With WC, we obtain for SnSiO₄ (#65) a computed band gap of 2.1 eV.